4H-silicon carbide, substitutional Be impurity at the C site, lowest formation energy configuration for each q
functional: DD-r2SCAN
remark: not checked against measurements
charge-state -1 relaxation volume, Fermi level pinned to the valence band edge: 9.9 Å^3
V_rel (q = -1, EF = CBM): 9.4 Å^3
gradient of formation energy against tensile biaxial strain, (001) plane, charge -1, p-type limit (EF at VBM): -189 meV/%
lowest slope of formation energy vs. tensile strain among defect orientations, uniaxial stress along [100], charge -1, Fermi level at the valence band maximum: -90 meV/%
max. dE_f/dε over orientations (uniaxial stress ∥ [100], tensile ε > 0, q = -1, EF = E_VBM): -47 meV/%

hafnium oxide (HfO2) (space group Pca2_1), substitutional Lu impurity at the Hf site, lowest formation energy configuration for each q
functional: DFT-r2SCAN
remark: not checked against measurements
charge-state -1 relaxation volume, Fermi level pinned to the valence band edge: 5.2 Å^3
V_rel (q = -1, EF = CBM): 3.5 Å^3
gradient of formation energy against tensile biaxial strain, (001) plane, charge -1, p-type limit (EF at VBM): -91 meV/%
strain coefficient of the formation energy for uniaxial stress along [100], tension positive, charge state q = -1, EF = VBM: -6 meV/%

silicon (Si), interstitial Ru atom, lowest formation energy configuration for each q
functional: DFT-HSE06
charge-state -1 relaxation volume, Fermi level pinned to the valence band edge: -0.3 Å^3
V_rel (q = -1, EF = CBM): 2.6 Å^3
gradient of formation energy against tensile biaxial strain, (001) plane, charge -1, p-type limit (EF at VBM): 2 meV/%
strain coefficient of the formation energy for uniaxial stress along [110], tension positive, charge state q = -1, EF = VBM: 1 meV/%